the RPA on the spins' coupling (on r2SCAN+U's orbitals) run on LiNbO3-type FeScO3 (R3c) finished: lead of parallel spins by the RPA = -157 meV per magnetic atom, coupling across one anion by the RPA = -26.2 meV
the RPA on the spins' coupling (on r2SCAN+U's orbitals) run on Cr2Ru2O11 (R32) finished: lead of parallel spins by the RPA = -380 meV per magnetic atom, coupling across one anion by the RPA = -126.8 meV
the RPA on the spins' coupling (on r2SCAN+U's orbitals) run on NiFe2O4 (P4122) finished: lead of parallel spins by the RPA = -205 meV per magnetic atom
the RPA on the spins' coupling (on r2SCAN+U's orbitals) run on Ni2Fe10O15(SeO3)2 (P321) finished: lead of parallel spins by the RPA = -217 meV per magnetic atom
the RPA on the spins' coupling (on r2SCAN+U's orbitals) run on MnCr2O8 (P-3) (remark: too small to rank the orders) finished: lead of parallel spins by the RPA = 0.0 meV per magnetic atom
the RPA on the spins' coupling (on r2SCAN+U's orbitals) run on CoCrF7 (C2/m) finished: lead of parallel spins by the RPA = -39 meV per magnetic atom
the RPA on the spins' coupling (on r2SCAN+U's orbitals) run on CrSbF10 (P2_1/c) (remark: too small to rank the orders) finished: lead of parallel spins by the RPA = 0.0 meV per magnetic atom, lead of the best antiparallel order over parallel spins by the RPA = 0.0 meV per magnetic atom
the RPA on the spins' coupling (on r2SCAN+U's orbitals) run on manganese(II) oxide (R-3m) finished: lead of parallel spins by the RPA = -89 meV per magnetic atom